Computed values

When La4NiAl (P21/m) is calculated with r²SCAN, the avg. Bader charge (La) is 0.80 e, the avg. Bader charge (Ni) is -1.60 e and the avg. Bader charge (Al) is -1.59 e. When YRhGe (#62) is calculated with r²SCAN, the interband part of Im ε(ω) at a photon energy of 0.5 eV is 35, the interband part of Im ε(ω) at a photon energy of 0.75 eV is 33, the interband part of Im ε(ω) at a photon energy of 1 eV is 29, the interband part of Im ε(ω) at a photon energy of 1.25 eV is 23, the interband part of Im ε(ω) at a photon energy of 1.5 eV is 18 and the interband part of Im ε(ω) at a photon energy of 2 eV is 15. We ran r²SCAN on TiMn3Rh4 (#123) and found that its DOS at E_F is 0.51 per eV per atom. We ran r²SCAN on the Mössbauer hyperfine parameters of 237Np in Na2YNpO6 (#14) and found that its isomer shift at Np nuclei (NpAl2 standard) is -84 mm/s, its signed quadrupole coupling constant (QCC) of Np is 17.59 mm/s, its Np-site V_zz is 8.99 ×10²¹ V/m² and its Np quadrupolar asymmetry parameter η_Q is 0.39. When HfFeCoGa (#216) is calculated with r²SCAN, the volume is 13.8 Å³/atom. When K3Tb2DyO6 (#12) is calculated with r2SCAN shifted to the HSE06 gap, the zero-frequency electronic refractive index is 1.81, the high-frequency dielectric constant is 3.28, the optical constant n at 589 nm is 1.84, the double refraction at long wavelengths is 0.075, the Δn(589 nm) is 0.081 and the ν_d is 42. When Sr2CaPd2 (#71) is calculated with r²SCAN, the ratio of absorption cross-section to particle volume for a small sphere suspended in water at wavelengths of 400 to 700 nm is 32 μm²/μm³ and the ratio of absorption cross-section to particle volume for a small sphere suspended in water at wavelengths of 700 to 1350 nm is 7.6 μm²/μm³. When K2MnO4 (potassium manganate(VI)) (#62) is calculated with r2SCAN+U, the calculated min. direct gap is 0.27 eV.